Calculations on the removal of one surface atom as SrCl2(g) on SrTiO₃(001) (tetragonal, TiO₂-terminated), bare before adsorption of 9.9 HCl per nm² (surface unit cell of 1.21 nm²) with HSE06//r2SCAN+rVV10 (remark: not checked against measurements; a rebuilt layer, which a real surface needn't reach; an upper bound) yield a removal energy at the easiest site found, with any ligands taken from the surface of 3.03 eV. With rev-vdW-DF2//r2SCAN+rVV10, we obtain for the removal of one surface atom as SiCl4(g) on α-quartz SiO₂(0001), 9.7 geminal silanols/nm², after 9.7 OH/nm² were exchanged for Cl (surface unit cell of 1.44 nm²) (remark: not checked against measurements; a rebuilt layer, which a real surface needn't reach; an upper bound) a removal energy at the easiest site found, with any ligands taken from the surface of 1.22 eV.